Calculations on trimethylindium adsorbed on a full inhibitor layer of (dimethylamino)trimethylsilane (bound by SiMe3(NMe2) + H* → SiC3H9* + C2H7N; 2.5 per nm²) on amorphous HfO2 with 6.7 OH per nm² (1.19 nm² cell, gas at 10 Pa) with transition-state theory on r2SCAN+rVV10 (remark: not checked against measurements; one patch of a glass that a learned potential made; with estimated vibrations) yield a log10 of the equilibrium fractional coverage by the intact molecule at 250 °C, ignoring reactions of -9.6.

With transition-state theory on optB88-vdW//r2SCAN+rVV10, we obtain for tetrakis(dimethylamido)hafnium adsorbed on a full inhibitor layer of CF3C2H4SH (bound by CF3C2H4SH → C3H4SF3* + ½ H2; 6.1 per nm²), less one molecule per cell, on clean tungsten (110) surface (1.48 nm² periodic slab model) (remark: not checked against measurements; the reference layer relaxed to a lower form; with estimated vibrations) a log10(k_des/s⁻¹) for molecular desorption at 150 °C of 10.6 and a log10(k_des/s⁻¹) for molecular desorption at 250 °C of 12.2.

With HSE06-D3(BJ)//r2SCAN+rVV10, we obtain for tetrakis(dimethylamido)hafnium adsorbed on a full inhibitor layer of bis(dimethylamino)dimethylsilane (bound by SiMe2(NMe2)2 + H* → SiC4H12N* + C2H7N; 2.0 per nm²) on OH-terminated a-MoO₃ (4.1 OH/nm²) as a model for molybdenum native oxide (1.46 nm² periodic slab model) (remark: not checked against measurements; includes a rearrangement of the surface; one patch of a glass that a learned potential made) a molecular ΔE_ads (negative for binding) of -1.21 eV.

Calculations on the reaction [C6H6N]* + MoCl5 → Cl* + [C6H6N]MoCl4 at a full inhibitor layer of aniline (bound by aniline + OH* → C6H6N* + H2O; 4.9 per nm²), less one molecule per cell, on hydroxylated wurtzite ZnO(0001), with 5.6 bridging OH per nm² (1.44 nm² cell, gas at 10 Pa) with transition-state theory on HSE06-D3(BJ)//r2SCAN+rVV10 (remark: not checked against measurements; in the adsorbed product the ligand only bridges to the surface; its electronic state is in doubt; other bonds change too; the polar slab has an unscreened field; the reference layer relaxed to a lower form; with estimated vibrations) yield a kB T² d ln k_des/dT for the gaseous product at 400 °C of 1.72 eV and a log10 k_des (k_des in s⁻¹) for the gaseous product at 400 °C of 6.0.

Calculations on the reaction O-H* + RuCpEt(CO)2 → O-Ru(C5H5)(CO)2* + C2H6 (RuCpEt(CO)2 = dicarbonyl(cyclopentadienyl)(ethyl)ruthenium) at a full inhibitor layer of acetic acid (bound by AcOH + OH* → C2H3O2* + H2O; 3.4 per nm²), less one molecule per cell, on amorphous SiO2 with 4.1 OH per nm² (1.45 nm² cell, gas at 10 Pa) with transition-state theory on ωB97M-V//r2SCAN+rVV10 (remark: not checked against measurements; one patch of a glass that a learned potential made; the slab has a lower form; with estimated vibrations) yield a log10 of the forward rate constant from the adsorbed state (s⁻¹) at 250 °C of -2.1.

Calculations on an inhibitor layer of trimethoxy(propyl)silane (bound by Si(nPr)(OMe)3 → SiC6H15O3* + ½ H2) on clean cobalt (0001) surface (1.47 nm² periodic slab, molecular surface concentration 0.7 nm⁻²) with r2SCAN+rVV10 (remark: a molecule has in effect broken) yield an E_vac − EF of 3.95 eV.

Calculations on MoCl5 adsorbed on a full inhibitor layer of FC6H4NH2 (bound by FC6H4NH2 + OH* → C6H5NF* + H2O; 3.6 per nm²), less one molecule per cell, on amorphous Al2O3 with 7.2 OH per nm² (1.11 nm² cell, gas at 10 Pa) with transition-state theory on optB88-vdW//r2SCAN+rVV10 (remark: not checked against measurements; one patch of a glass that a learned potential made; the slab has a lower form; with estimated vibrations) yield a log10 of the equilibrium fractional coverage by the intact molecule at 400 °C, ignoring reactions of -6.3.

Calculations on the reaction Al(iBu)3 → C12H26Al* + H* (by C-H scission; Al(iBu)3 = triisobutylaluminium) at a full inhibitor layer of aniline (bound by aniline → C6H6N* + ½ H2; 5.4 per nm²) on clean copper (111) surface (10 Pa gas pressure, 1.48 nm² cell) with transition-state theory on rev-vdW-DF2//r2SCAN+rVV10 (remark: not checked against measurements; a surface atom is drawn up, over an unknown barrier; an unconfirmed saddle; other bonds change too; with estimated vibrations) yield a log10 kr (reverse reaction, kr in s⁻¹) at 250 °C of 6.4.

Calculations on the reaction Mo(cht)(CO)3 → Mo(cht)(CO)2* + CO (Mo(cht)(CO)3 = tricarbonyl(cycloheptatriene)molybdenum) on hydroxylated monoclinic ZrO₂ (1̄11) surface with a bridging OH density of 4.5 nm⁻² (1.33 nm² periodic slab model) with HSE06-D3(BJ)//r2SCAN+rVV10 (remark: r2SCAN+rVV10 missed its lab check on barriers; a lower, reacted state exists; includes a rearrangement of the surface; the saddle may be that of another motion) yield an activation barrier from the adsorbed state of 1.92 eV.

Calculations on MoF6 adsorbed on a full inhibitor layer of bis(dimethylamino)dimethylsilane (bound by SiMe2(NMe2)2 → SiC6H17N2* + ½ H2; 2.0 per nm²), less one molecule per cell, on clean molybdenum (110) surface (1.54 nm² periodic slab model) with r2SCAN+rVV10 yield a nearest-neighbor distance from the molecule's F to surface Mo of 2.17 Å, a minimum adsorbate–surface Mo–Mo distance of 2.42 Å, a height of the precursor Mo atom above the topmost heavy atom of the undisturbed layer of -2.7 Å and an adsorbate net charge from Bader analysis of -2.36 e.

Calculations on the reaction Co(CO)3(NO) → O* + C3CoNO3* on bare TiN(100) (1.16 nm² cell, gas at 10 Pa) with transition-state theory on optB88-vdW//r2SCAN+rVV10 (remark: r2SCAN+rVV10 missed its lab check on sticking probabilities; its electronic state is in doubt; other bonds change too; the adsorbed molecule has a nearly broken bond) yield a kB T² d ln k/dT for the reaction from the adsorbed state at 250 °C of 0.56 eV and a log10 of the forward rate constant from the adsorbed state (s⁻¹) at 250 °C of 8.6.

Calculations on MoO2Cl2 adsorbed on a full inhibitor layer of aniline (bound by aniline → C6H6N* + ½ H2; 4.0 per nm²), less one molecule per cell, on Ru(0001), with a quarter layer of O in hcp hollows (2×2) (1.76 nm² cell, gas at 10 Pa) with transition-state theory on optB88-vdW//r2SCAN+rVV10 (remark: not checked against measurements; with estimated vibrations) yield a log10 of the equilibrium fractional coverage by the intact molecule at 400 °C, ignoring reactions of -1.1.

With transition-state theory on r2SCAN+rVV10, we obtain for the reaction C4H9O3P* + H* → C4H10 + O3P* at a full inhibitor layer of butylphosphonic acid (bound by BuPO3H2 → PC4H10O3* + H*; 2.8 per nm²) on wz-CoO(0001) with 5.7 bridging OH nm⁻², as a model of the native oxide on cobalt (1.40 nm² periodic slab model) (remark: this method missed its lab check on layers' densities and losses; other bonds change too) an Arrhenius Ea of the forward reaction at 250 °C of 2.76 eV, a forward log10 A (A in s⁻¹, 250 °C) of 13.9 and a log10 of the forward rate constant in s⁻¹ at 250 °C of -12.7.

Calculations on the reaction MoOCl4 → MoOCl4 (which only trades Cl with the surface, and is left with no bond to it) on Si(100)-(2×1), with one Cl on each dimer atom (1.18 nm² cell) with optB88-vdW//r2SCAN+rVV10 (remark: r2SCAN+rVV10 missed its lab check on barriers; the saddle covers only part of the step) yield an activation barrier from the adsorbed state of 0.97 eV and a ΔETS (vs. separated reactants) of 0.38 eV.

Calculations on H2 adsorbed on β-Si3N4(0001) with 6.0 OH and 6.0 NH per nm², carrying the product of O-H* + RuCp2 → O-Ru(C5H5)* + CpH (1.50 nm² periodic slab model) with transition-state theory on ωB97M-V//r2SCAN+rVV10 (remark: not checked against measurements; the slab has a lower form) yield an Arrhenius activation energy of molecular desorption at 250 °C of 0.47 eV, a log10(k_des/s⁻¹) for molecular desorption at 150 °C of 9.7, a log10(k_des/s⁻¹) for molecular desorption at 250 °C of 10.8, a log10(k_des/s⁻¹) for molecular desorption at 350 °C of 11.5 and a log10(k_des/s⁻¹) for molecular desorption at 450 °C of 12.0.

Calculations on H2O adsorbed on a full inhibitor layer of aniline (bound by aniline + OH* → C6H6N* + H2O; 3.8 per nm²) on model ruthenium native oxide, disordered RuO₂ on Ru(0001), OH density 3.8 per nm² (1.57 nm² periodic slab model) with optB88-vdW//r2SCAN+rVV10 (remark: r2SCAN+rVV10 missed its lab check on layers' densities and losses; its electronic state is in doubt; one patch of a glass that a learned potential made) yield a molecular ΔE_ads (negative for binding) of -1.08 eV.

Calculations on bis(ethylcyclopentadienyl)ruthenium adsorbed on clean rhodium (111) surface (0.99 nm² periodic slab model) with r2SCAN+rVV10 (remark: crowded by its periodic images; r2SCAN+rVV10's magnetism here may be an artefact; the adsorbed molecule has a nearly broken bond) yield a change in the cell's dipole moment on adsorption (positive if its positive end points outward) of 0.92 e Å, an adsorbate-induced work function shift of -1.69 eV, a zero-point energy correction to the adsorption energy of -0.15 eV and an entropy of adsorption in the harmonic approximation at 250 °C and 1 bar of -202 J/(mol K).

Calculations on the reaction Ru(dmbd)(CO)3 → Ru(dmbd)(CO)2* + CO (Ru(dmbd)(CO)3 = tricarbonyl(2,3-dimethylbutadiene)ruthenium) on amorphous Si₂N₂O substrate exposing 1.7 NH₂, 3.4 OH and 3.4 NH sites per square nanometer (10 Pa gas pressure, 1.18 nm² cell) with transition-state theory on optB88-vdW//r2SCAN+rVV10 (remark: r2SCAN+rVV10 missed its lab check on sticking probabilities; its edge-sharing tetrahedra may be unusually reactive; one patch of a glass that a learned potential made; the slab has a lower form) yield a log10 of net reaction events per site per second at 150 °C, disregarding competing reactions of -10.1, a log10 of net reaction events per site per second at 250 °C, disregarding competing reactions of -8.5, a log10 of net reaction events per site per second at 350 °C, disregarding competing reactions of -7.3 and a log10 of net reaction events per site per second at 450 °C, disregarding competing reactions of -6.5.

Calculations on the reaction [C2H6N]* + Ru(tmm)(CO)3 → [C2H6N]Ru(tmm)(CO)2* + CO (Ru(tmm)(CO)3 = tricarbonyl(trimethylenemethane)ruthenium) at a full inhibitor layer of bis(dimethylamino)dimethylsilane (bound by SiMe2(NMe2)2 → SiC4H12N* + C2H6N*; 1.3 per nm²) on clean C54-TiSi₂(001) (1.57 nm² periodic slab model) with rev-vdW-DF2//r2SCAN+rVV10 (remark: not checked against measurements; a higher saddle may lie on the way; from a constrained structure, not a true saddle; the constraint may raise the top; the slab has a lower form; the true top may be higher) yield an activation barrier from the adsorbed state of 3.92 eV.